Simulation summary

Formula  Space group  System  Theory  Mean atomic volume [A^3/atom]
InGa$_{2}$NAsP  Pm, #6  ordered, space group Pm, 56% unlike pairs  MACE-MPA-0 (machine-learned potential)  20